Calculated properties

PBEsol run on monoclinic Sr5La3Ga2V6O24 (#8) finished: calculated band gap Eg = 0.00 eV
r²SCAN run on cubic trimanganese silicide (Mn3Si) (#223), (210)-oriented surface finished: vacuum work function = 4.30 eV
r²SCAN run on orthorhombic Ca2Fe2TaN5 (#36) finished: maximum atomic magnetic moment μ_max = 3.18 μB, energy change from FM to the most stable non-FM ordering = -608 meV per magnetic atom
r2SCAN+rVV10 run on NaLaAu2As2 (Pnnm), (001) surface finished: surface energy = 0.90 J/m^2
HSE06 fit to orders run on orthorhombic Ni3O4 (#65), transition: Néel finished: T_N^MF (HSE06, energy mapping) = 379 K, Weiss temperature θ from exchange constants fitted to HSE06 spin-configuration energies = -393 K, spin-wave bandwidth (HSE06, total-energy mapping) = 103 meV, spin-wave speed c from a spin model fitted to HSE06 energies of magnetic orderings = 37.5 km s⁻¹
r²SCAN run on rhombohedral dysprosium ferrite (DyFeO3) (#161) finished: mass per unit volume = 7.65 g/cm3 [expt.: DyFeO3 (perovskite, Pnma): density = 7.82 g/cm³ (from unit-cell volume)]
r²SCAN run on LaSc3O6 (Pc) finished: mean atomic volume = 12.5 Å^3/atom
r2SCAN+rVV10 run on orthorhombic Hf6AlP2 (#70) finished: mean atomic volume = 18.3 Å^3/atom
r2SCAN+rVV10 run on triclinic ZrRuF8 (#2) (remark: the magnetic order is undecided) finished: net spin moment = 0.20 μB/atom
r²SCAN run on triclinic NaBa3Sr6Gd3PtTe12 (#1) finished: compression modulus = 32 GPa
r2SCAN+rVV10 run on monoclinic CoCu2GeAs3 (#7) finished: mean atomic volume = 15.2 Å^3/atom
r2SCAN+rVV10 run on Cu2HfRuS5 (Pmn21) finished: mass per unit volume = 6.23 g/cm3, E_compound − E_competing phases = 64 meV atom⁻¹, cohesive energy = 4.98 eV per atom
r²SCAN run on doubly ordered perovskite NaNdMnWO6 finished: compression modulus = 128 GPa
r²SCAN run on hexagonal rhenium diboride (#194) finished: mass per unit volume = 12.68 g/cm3, E_compound − E_competing phases = -92 meV atom⁻¹, cohesive energy = 7.10 eV per atom, density of states at the Fermi energy = 0.20 per eV per atom [expt.: density = 12.7 g/cm³]
vdW-DF-cx run on monoclinic GeReTeS2 (#14) finished: mean atomic volume = 21.7 Å^3/atom
r²SCAN run on trigonal Nb2V4O9 (#165) finished: net moment per magnetic atom from an unconstrained noncollinear calculation = 0.00 μB